{"compound": "hydroxylated monoclinic HfO2(-111), with 2.3 terminal OH, 2.3 bridging OH and 2.3 H2O per nm²", "system": "F atom (bonded to Hf of the surface; accepting an H bond from O) of reacted XeF2 (split into Xe (with no bond to the surface) and 2 × F (on Hf)), coverage 0.76 per nm²", "method": "PBEsol ΔSCF on r²SCAN+rVV10 geometries", "remark": "its lab check passed, but had no case like this; other products may be lower", "BE(F 1s) relative to E_vac of the surface prior to adsorption (single-line experimental calibration) [eV]": 688.51}
{"compound": "uncovered (111) face of aluminum", "system": "F atom (in F4Mo; bonded to Mo) of reacted MoF6 (split into F4Mo (on Al) and 2 × F (on Al)), coverage = 0.91/nm2", "method": "r²SCAN ΔSCF on r²SCAN+rVV10 geometries", "remark": "its lab check passed, but had no case like this; other products may be lower", "F 1s core-level binding energy (CLBE, Fermi-level reference, aligned to one measured peak) [eV]": 683.72}
{"compound": "clean (0001) surface of hexagonal La2O3", "system": "F atom (bonded to 2 La of the surface) of reacted SF6 (split into F4S (on La) and 2 × F (on La)), coverage = 0.83/nm2", "method": "r²SCAN ΔSCF on r²SCAN+rVV10 geometries", "remark": "its lab check passed, but had no case like this; other products may be lower; a little less sure, as it converged slowly", "BE(F 1s) relative to E_vac of the surface prior to adsorption (single-line experimental calibration) [eV]": 688.64}
{"compound": "uncovered (110) face of tungsten", "system": "F atom (bonded to 3 W of the surface) of reacted CF2 (split into CF (on W) and F (on W)), coverage = 0.88/nm2", "method": "PBEsol ΔSCF on r²SCAN+rVV10 geometries", "remark": "its lab check passed, but had no case like this; other products may be lower", "F 1s core-level binding energy (CLBE, Fermi-level reference, aligned to one measured peak) [eV]": 684.96}